* K2PdBr5 in I4mm, no. 107: r2SCAN+rVV10 effective mass of electrons 0.75 mₑ
* Ca2(HF)2(AsF6)(HF2)2F in P4322, no. 95: r²SCAN effective mass of electrons 1.40 mₑ